DFT results

tetragonal Ag₃CuAl₂ (110) (space group P4mm, No. 99), 6.4-Å-thick slab / PBEsol / N(E) within ~0.2 eV of EF: 0.272 states/eV per atom
LuFeO₃ orthoferrite (100), 11.0-Å-thick slab / PBEsol (remark: doubtful: the cells may be in different spin or electronic states, so their differences needn't come from the stated change) / magnetic moment: 0.5 Bohr magnetons per atom
NaGeBiTe3 (space group P3m1), (11-20) surface, 10.8 Å film / r2SCAN+rVV10 / theoretical VBM–CBM gap: 0.9 eV
14H-PbI₂ (space group P3m1, No. 156), nanosheet, 1L / TASK / ionization energy: 6.8 eV
InSn2Sb (space group I-42d), (110) surface, 9.3 Å film / HSE06 (remark: doubtful: it includes the strain energy of another functional's geometry) / E_surf: 0.5 J m-2
MgAl2GeN4 (space group Pm), S substituting for N (next to 1 Al, 1 Ge and 2 Mg), 1 in 16 / r2SCAN / ΔE_sub: 2.8 eV
hexagonal Ta₂Co₃Sn (space group P6₃/mmc, No. 194) / PBEsol / N(E) within ~0.4 eV of EF: 1.203 states/eV per atom / polycrystalline shear modulus in the Voigt-Reuss-Hill approximation: 86.89 GPa / VRH-averaged elastic modulus E: 231.9 GPa / second-order elastic constant C11: 363.3 GPa / second-order elastic constant C12: 151.7 GPa / second-order elastic constant C13: 169.2 GPa
ZrRh2Cu (space group P4/mmm), Zn substituting for Cu, 1 in 8 / r2SCAN+D3(BJ) (remark: doubtful) / N(E) within ~0.4 eV of EF: 0.703 states/eV per atom